Simulation summary

[revPBE] Te, (0001) film, about 12 Å thick, with Se for the outermost Te (remark: doubtful): near-Fermi-level density of states (DOS, window half-width ≈ 0.2 eV) = 0.084 states/eV per atom